First-principles data

Calculations on the elementary step BCl2* + * → BCl* + Cl* on Rh(100) with harmonic transition-state theory on optB88-vdW//rev-vdW-DF2 (remark: the same calculation in rev-vdW-DF2 missed its lab check on barriers; no saddle was found on the path) yield a log10 k_fwd (s⁻¹) at 200 °C of 11.4, a log10 k_fwd (s⁻¹) at 300 °C of 11.9, a log10 k_fwd (s⁻¹) at 400 °C of 12.2 and a log10 of the reverse reaction rate per site in s⁻¹ at unit coverages and 300 °C of 1.6.

Calculations on the etch step ClF3(g) → Cl (on 1 P) + F (on 1 Ga and 1 P) + 2 F (each on 1 Ga), with the surface's Ga-P parted (ClF3 breaking its Cl-F bond) on bare GaP(110) (1.25 nm² cell) with r2SCAN+rVV10 (remark: not checked against measurements; no saddle was found) yield a ΔE‡ relative to the initial state of 0.00 eV.